DFT results

- initially bare amorphous InGaZnO4, after replacing 6.0 O per nm² by 2 Cl each, 1.16 nm² cell: r2SCAN+rVV10 (remark: a rebuilt layer, which a real surface needn't reach; from a provisional projection; one patch of a glass that a learned potential made) mean ICOHP of the intact back bonds to O before the modification (surface In bonded to 1 Cl of the added atoms) -4.15 eV, mean ICOHP of the intact back bonds to O after the modification (surface In bonded to 1 Cl of the added atoms) -4.14 eV
- initially bare anatase TiO2(101), after replacing 7.8 O per nm² by 2 F each, 1.16 nm² cell: r2SCAN+rVV10 (remark: a rebuilt layer, which a real surface needn't reach; from a provisional projection) mean ICOHP of the intact back bonds to O before the modification (surface Ti bonded to 2 F of the added atoms) -4.11 eV, mean ICOHP of the intact back bonds to O after the modification (surface Ti bonded to 2 F of the added atoms) -4.12 eV
- hydroxylated MgO(111) (13.1 bridging OH/nm²) after OH → Cl exchange at 3.3 sites per nm², in-plane supercell area: 0.92 nm2: r2SCAN+rVV10 (remark: from a provisional projection) mean ICOHP of the intact back bonds to O before the modification (surface Mg bonded to 1 Cl of the added atoms) -1.42 eV, mean ICOHP of the intact back bonds to O after the modification (surface Mg bonded to 1 Cl of the added atoms) -1.43 eV
- bixbyite-type In₂O₃(111) with 10.1 HCl per nm² adsorbed on the clean surface, in-plane supercell area: 1.78 nm2: r2SCAN+rVV10 (remark: a rebuilt layer, which a real surface needn't reach; from a provisional projection) mean ICOHP of the intact back bonds to O before the modification (surface In bonded to 1 Cl of the added atoms) -3.73 eV, mean ICOHP of the intact back bonds to O after the modification (surface In bonded to 1 Cl of the added atoms) -3.36 eV
- initially adsorbate-free monoclinic ZrO₂(1̄11) after uptake of 1.5 HBr per nm², in-plane supercell area: 1.33 nm2: r2SCAN+rVV10 (remark: from a provisional projection) mean ICOHP of the intact back bonds to O before the modification (surface Zr bonded to 1 Br of the added atoms) -4.45 eV, mean ICOHP of the intact back bonds to O after the modification (surface Zr bonded to 1 Br of the added atoms) -3.98 eV
- wurtzite ZnO(0001) hydroxylated with 5.6 bridging OH per nm², after adsorption of 1.8 HCl per nm², in-plane supercell area: 1.08 nm2: r2SCAN+rVV10 (remark: a rebuilt layer, which a real surface needn't reach; from a provisional projection; the polar slab has an unscreened field) mean ICOHP of the intact back bonds to O before the modification (surface Zn bonded to 1 Cl of the added atoms) -1.95 eV, mean ICOHP of the intact back bonds to O after the modification (surface Zn bonded to 1 Cl of the added atoms) -1.89 eV
- rearranged configuration of the OH-covered amorphous SiO₂ surface after exchange of 2.8 OH groups per nm² for F, in-plane supercell area: 1.45 nm2: r2SCAN+rVV10 (remark: from a provisional projection; one patch of a glass that a learned potential made) mean ICOHP of the intact back bonds to O before the modification (surface Si bonded to 1 F of the added atoms) -8.85 eV, mean ICOHP of the intact back bonds to O after the modification (surface Si bonded to 1 F of the added atoms) -9.02 eV
- a rearranged form of bare monoclinic HfO2(001), after replacing 11.4 O per nm² by S, 1.05 nm² cell: r2SCAN+rVV10 (remark: a rebuilt layer, which a real surface needn't reach; from a provisional projection) mean ICOHP of the intact back bonds to O before the modification (surface Hf bonded to 1 S of the added atoms) -4.46 eV, mean ICOHP of the intact back bonds to O after the modification (surface Hf bonded to 1 S of the added atoms) -4.57 eV
- hydroxylated (0001) face of hexagonal-phase La₂O₃ in a rearranged configuration with OH, after adsorbing 1.7 molecules of HF per square nanometer, in-plane supercell area: 1.20 nm2: r2SCAN+rVV10 (remark: a rebuilt layer, which a real surface needn't reach; from a provisional projection) mean ICOHP of the intact back bonds to O before the modification (surface La bonded to 1 F of the added atoms) -3.35 eV, mean ICOHP of the intact back bonds to O after the modification (surface La bonded to 1 F of the added atoms) -3.15 eV
- hydroxylated bixbyite Y₂O₃(111) surface bearing 3.1 bridging OH/nm², after 2.1 OH/nm² were substituted by Cl, in-plane supercell area: 1.94 nm2: r2SCAN+rVV10 (remark: from a provisional projection) mean ICOHP of the intact back bonds to O before the modification (surface Y bonded to 1 Cl of the added atoms) -3.67 eV, mean ICOHP of the intact back bonds to O after the modification (surface Y bonded to 1 Cl of the added atoms) -3.73 eV
- hydroxylated rutile SnO2(110), with 4.7 terminal OH and 4.7 bridging OH per nm², after adsorbing 1.6 HCl per nm², in-plane supercell area: 1.29 nm2: r2SCAN+rVV10 (remark: from a provisional projection; sensitive to the slab's thickness) mean ICOHP of the intact back bonds to O before the modification (surface Sn bonded to 1 Cl of the added atoms) -4.54 eV, mean ICOHP of the intact back bonds to O after the modification (surface Sn bonded to 1 Cl of the added atoms) -4.64 eV
- surface obtained from clean α-Al₂O₃(0001) by exchanging 0.7 O/nm² for 2 Cl apiece, in-plane supercell area: 1.37 nm2: r2SCAN+rVV10 (remark: from a provisional projection) mean ICOHP of the intact back bonds to O before the modification (surface Al bonded to 1 Cl of the added atoms) -6.94 eV, mean ICOHP of the intact back bonds to O after the modification (surface Al bonded to 1 Cl of the added atoms) -5.85 eV
- surface obtained from clean α-MoO₃(010) by exchanging 3.1 O/nm² for 2 F apiece, in-plane supercell area: 1.29 nm2: r2SCAN+rVV10 (remark: a rebuilt layer, which a real surface needn't reach; from a provisional projection; the slab may be too thin) mean ICOHP of the intact back bonds to O before the modification (lifted surface Mo bonded to 3 F of the added atoms) -2.73 eV, mean ICOHP of the intact back bonds to O after the modification (lifted surface Mo bonded to 3 F of the added atoms) -4.76 eV